Calculated properties

According to r2SCAN+rVV10, AcTe2 [P21/c, monoclinic] has a shear modulus of 29 GPa and a Young's modulus of 73 GPa. At the r2SCAN+rVV10 level, SrPd(CN)4 [I4/m, tetragonal] shows a density of 2.49 g/cm³, an energy above competing phases of 349 meV/atom and a cohesive energy of 5.71 eV/atom. According to DFT (r2SCAN), Ba6PbGe14Si9O54 [Pm, monoclinic] has a volume of 14 Å³ per atom. According to DFT (r2SCAN), Mn5B2As [I4/mcm, tetragonal] has a largest atomic moment of 2.60 μB, a magnetisation of 1.52 T, a size of the spin polarisation at Fermi level of 30 % and a lead of parallel spins over the best other order of 15.4 meV per magnetic atom. At the DFT (r2SCAN) level, CaFe4P2 [P42/mnm] shows a net magnetic moment of 1.5 μB per atom. According to DFT (r2SCAN), the (10-10) facet of Ti3GeN2 [P63/mmc, hexagonal] has a work function of 3.3 eV. At the DFT (r2SCAN) level, TaAlSi [Fdd2, orthorhombic] shows a volume of 15 Å³ per atom. According to DFT (r2SCAN), Eu3F7 [P63/m, hexagonal] (remark: the magnetic order is undecided) has a largest atomic moment of 6.48 μB, a magnetisation of 1.38 T, a size of the spin polarisation at Fermi level of 100 % and a lead of parallel spins over the best other order of 1 meV per magnetic atom. According to G0W0 from r2SCAN, W2Tc2O13 [P-1, triclinic] has a theoretical band gap by G0W0 of 2.65 eV. At the DFT (r2SCAN) level, LiCa3RuO6 [R-3c, rhombohedral] shows a density of 4.11 g/cm³, an energy above competing phases of -31 meV/atom and a cohesive energy of 5.35 eV/atom. According to DFT (r2SCAN), MgSnI4 [P-3m1, trigonal] has a density of 4.55 g/cm³, an energy above competing phases of 16 meV/atom and a cohesive energy of 2.53 eV/atom. According to DFT (r2SCAN), CsYSc4Zr2N8 [P63/mmc, hexagonal] has a density of 5.41 g/cm³, an energy above competing phases of 51 meV/atom and a cohesive energy of 6.25 eV/atom. According to DFT (r2SCAN), Cu4As7TeO24 [C2, monoclinic] has a bulk modulus of 143 GPa. At the r2SCAN+rVV10 level, PdO2 (palladium dioxide) [C2/m, monoclinic] shows a shear modulus of 55 GPa and a Young's modulus of 141 GPa. At the hybrid DFT (HSE06) level, Te2S3O13 [C2, monoclinic] shows a theoretical least direct gap of 4.59 eV and a theoretical band gap with spin-orbit coupling of 4.50 eV. At the hybrid DFT (HSE06) level, Ca5V3O13 [P-6, hexagonal] shows a theoretical least direct gap of 4.04 eV.